Simulation summary

We ran HSE06 (partly with r2SCAN force constants) + T-matrix and Boltzmann transport on boron at the silicon position in 4H-silicon carbide (4H polytype, Si(h) site, q = -1, no phonon-carrier scattering, defect concentration 1×10²⁰ cm⁻³) (remark: the same calculation in r2SCAN missed its lab check on dopants that give free carriers; the defect's scattering is probably a little low) and found that its ⟨τ<sub>ph</sub>-def⁻¹⟩ at 2 THz is 0.032 ns⁻¹, its ⟨τ<sub>ph</sub>-def⁻¹⟩ at 3 THz is 0.16 ns⁻¹, its ⟨τ<sub>ph</sub>-def⁻¹⟩ at 4 THz is 0.48 ns⁻¹, its ⟨τ<sub>ph</sub>-def⁻¹⟩ at 6 THz is 2.5 ns⁻¹, its ⟨τ<sub>ph</sub>-def⁻¹⟩ at 8 THz is 12 ns⁻¹ and its ⟨τ<sub>ph</sub>-def⁻¹⟩ at 12 THz is 75 ns⁻¹.